According to B3LYP-D4/C-PCM, the intermediate in the aqueous cleavage of the Si-Si bond of SiH(OH)-SiH2 in the ring SiH(OH)(SiH2)5 (a cluster model of amorphous silicon) by water (3 further explicit waters, in pure water, direct path with no adduct; at this point: with the bond broken and a new group on the center) has a Si-Si bond distance (bond to the leaving group) of 4.343 Å.
According to B3LYP-D4/C-PCM, the intermediate in the aqueous oxidation of the Si-Si bond of SiF3-SiH3 (a cluster model of silicon) by peracetic acid with HF (3 further explicit waters, etchant at 1 mol/L, its parts already together, multistep oxidation; at this point: adduct) has a Si-Si bond distance (bond to the leaving group) of 2.357 Å, a Si–O distance to the incoming group of 1.825 Å and an angle between the newly formed bond and the leaving-group bond of 87 °.